First-principles data

At the r²SCAN+rVV10 level, BiSr$_3$O (Pm-3m) shows a K$_0$ of 44 GPa.
At the PBEsol level, helium at an interstitial site (He$_\text{i}$) in AuRhLaSi (Cmcm) shows a single-atom helium binding energy in the host of -1.36 eV, a lattice volume expansion due to a single helium interstitial of 4.8 Å3 and a Δμ$_{tot}$ of the cell upon incorporation of a single He atom of 0.00 Bohr magnetons.